Compound & Space group & Case & Theory & Remark & Result \\
\hline
InAs & F-43m & S on As's site at the coherent twin boundary on (111), a rotation twin, charge +1 & r2SCAN meta-GGA & not checked against measurements & segregation energy (on the site nearest the fault plane, negative if bound, from the side of the polar fault on which the guest's energy is lower) -0.016 eV \\
Nb_Si defect 0.6 Å beneath the Co/Si-terminated (100) surface of CoSi & - & - & RPBE on rescaled rev-vdW-DF2 geometries & the same calculation in rev-vdW-DF2 missed its lab check on pure metals & segregation energy (from the like site 4.4 Å deep, negative if this site is favored) -0.50 eV \\
Mo & Im-3m & S replacing Mo at the peak of the γ-surface path for a 1/2[1-11] displacement on (110) & PBEsol on r2SCAN geometries & not checked against measurements; the reference site may not be converged & segregation energy (on the site nearest the fault plane, negative if bound) -1.109 eV \\
Ru & P63/mmc & As replacing Ru at the peak of the γ-surface path for a 1/3[-12-10] displacement on (10-10) & PBEsol on r2SCAN geometries & not checked against measurements & segregation energy (on the site nearest the fault plane, negative if bound) -0.666 eV; segregation energy (on the lowest site near the fault, negative if bound) -0.852 eV \\
TiSi2 & Fddd & N on Si's site at the stacking fault on (001), with a shift of 1/4[110], axes b < a < c & RPBE on r2SCAN geometries & not checked against measurements; the reference site may not be converged; a lower structure may be missing & segregation energy (on the site nearest the fault plane, negative if bound) -0.173 eV \\
GaN & P63mc & Sn on Ga's site at the I1 stacking fault on (0001), charge +1 & PBEsol on r2SCAN geometries & not checked against measurements & segregation energy (on the site nearest the fault plane, negative if bound, from the side of the polar fault on which the guest's energy is lower) 0.015 eV; segregation energy (on the lowest site near the fault, negative if bound, from the side of the polar fault on which the guest's energy is lower) 0.002 eV \\
Pt & Fm-3m & interstitial N atom at a coherent twin interface on the (111) plane & r2SCAN meta-GGA & not checked against measurements & segregation energy (on the lowest site in the fault, negative if bound) -0.202 eV \\
substitutional Al at the Zr site 1.1 Å below the Si-terminated ZrSi2(021) surface & - & axes c < a < b & RPBE on rescaled rev-vdW-DF2 geometries & the same calculation in rev-vdW-DF2 missed its lab check on pure metals; reference state: metastable, as a structure with a displaced host atom lies lower & segregation energy (from the like site 4.6 Å deep, negative if this site is favored) -1.07 eV \\
OZn & P63mc & substitutional Na solute on the Zn site at the (0001) deformation fault (I2), charge -1 & r2SCAN meta-GGA & not checked against measurements & segregation energy (on the site nearest the fault plane, negative if bound, from the side of the polar fault on which the guest's energy is lower) 0.067 eV; segregation energy (on the lowest site near the fault, negative if bound, from the side of the polar fault on which the guest's energy is lower) 0.021 eV \\
substitutional Hf at the Ti site 1.3 Å below the Al-terminated Al3Ti(110) surface & - & - & rev-vdW-DF2 & this method missed its lab check on pure metals; reference state: run without spin, though it may be magnetic & segregation energy (from the like site 4.0 Å deep, negative if this site is favored) -0.01 eV \\
δ-Ni2Si(100) slab with one atom of its terminating Ni plane replaced by B & - & axes b < a < c & RPBE on rescaled rev-vdW-DF2 geometries & the same calculation in rev-vdW-DF2 missed its lab check on pure metals & segregation energy (from the like site 4.4 Å deep, negative if this site is favored) -1.72 eV \\
SiC & P63mc & Tl on Si's site at the stacking fault (4,1) on (0001), 4H polytype, Zhdanov numbers counted towards the Si face, charge -1 & r2SCAN (VASP) & not checked against measurements; uncertain by about 0.005 eV from the potential step across the fault & segregation energy (on the site nearest the fault plane, negative if bound, from the bulk's hexagonal site, from the side of the polar fault on which the guest's energy is lower) 0.019 eV; segregation energy (on the lowest site near the fault, negative if bound, from the bulk's hexagonal site, from the side of the polar fault on which the guest's energy is lower) -0.071 eV \\
Ir & Fm-3m & Cu replacing Ir at the peak of the γ-surface path for a 1/6[11-2] displacement on (111) & RPBE on r2SCAN geometries & not checked against measurements & segregation energy (on the site nearest the fault plane, negative if bound) -0.181 eV \\
GaSb & F-43m & interstitial Na atom at a coherent twin interface on the (111) plane, a rotation twin, charge +1 & r2SCAN meta-GGA & not checked against measurements & segregation energy (on the lowest site in the fault, negative if bound, from the side of the polar fault on which the guest's energy is lower) -0.234 eV \\
SeZn & F-43m & Ga substituting for Zn at an intrinsic stacking fault (ISF) on (111), charge +1 & PBEsol on r2SCAN geometries & not checked against measurements & segregation energy (on the site nearest the fault plane, negative if bound, from the side of the polar fault on which the guest's energy is lower) 0.003 eV; segregation energy (on the lowest site near the fault, negative if bound, from the side of the polar fault on which the guest's energy is lower) -0.002 eV \\
AlSb & F-43m & N substituting for Sb at an intrinsic stacking fault (ISF) on (111), charge 0 & r2SCAN (VASP) & not checked against measurements & segregation energy (on the site nearest the fault plane, negative if bound) 0.022 eV; segregation energy (on the lowest site near the fault, negative if bound) 0.015 eV; change in the fault energy per 1% of sites (of the Sb sites, estimated for a dilute random solution) -1.2 mJ/m² \\
AlN & F-43m & Cd substituting for Al at an intrinsic stacking fault (ISF) on (111), charge -1 & PBEsol on rescaled r2SCAN geometries (VASP) & not checked against measurements; uncertain by about 0.02 eV from the potential step across the fault & segregation energy (on the site nearest the fault plane, negative if bound, from the side of the polar fault on which the guest's energy is lower) 0.475 eV; segregation energy (on the lowest site near the fault, negative if bound, from the side of the polar fault on which the guest's energy is lower) -0.022 eV \\
C & Fd-3m & tellurium on a carbon site at a coherent twin boundary (CTB) on (111), charge 0 & PBEsol on r2SCAN geometries & not checked against measurements; a lower structure may be missing & segregation energy (on the site nearest the fault plane, negative if bound) -0.385 eV; segregation energy (on the lowest site near the fault, negative if bound) -0.539 eV \\
Nb & Im-3m & La replacing Nb at the peak of the γ-surface path for a 1/2[1-11] displacement on (110) & PBEsol on r2SCAN geometries & not checked against measurements & segregation energy (on the site nearest the fault plane, negative if bound) -0.448 eV \\
Si2W & I4/mmm & magnesium on the tungsten sublattice at the (110) stacking fault, with a shift of 1/4[1-11] & RPBE on r2SCAN geometries & not checked against measurements & segregation energy (on the site nearest the fault plane, negative if bound) 0.074 eV; segregation energy (on the lowest site near the fault, negative if bound) -0.214 eV \\
GaP & F-43m & Te on P's site at the antiphase boundary on (110), after sliding sideways from the ideal structure, charge +1 & PBEsol on rescaled r2SCAN geometries (VASP) & not checked against measurements; the reference site may not be converged & segregation energy (on the site nearest the fault plane, negative if bound) 0.275 eV; segregation energy (on the lowest site near the fault, negative if bound) -0.012 eV \\
AlNi & Pm-3m & Ni substituting for Al at the (110) antiphase boundary, with a shift of 1/2[1-11], after sliding sideways from the ideal structure & r2SCAN meta-GGA & not checked against measurements; the reference site may not be converged & segregation energy (on the site nearest the fault plane, negative if bound) -0.216 eV \\
Si & Fd-3m & interstitial He atom at a coherent twin interface on the (111) plane, charge 0 & r2SCAN (VASP) & not checked against measurements & segregation energy (on the lowest site in the fault, negative if bound) -0.347 eV \\
AlAs & F-43m & Zr substituting for Al at the (110) antiphase boundary, after sliding sideways from the ideal structure, charge +1 & r2SCAN meta-GGA & not checked against measurements & segregation energy (on the site nearest the fault plane, negative if bound) 0.386 eV; segregation energy (on the lowest site near the fault, negative if bound) -0.127 eV \\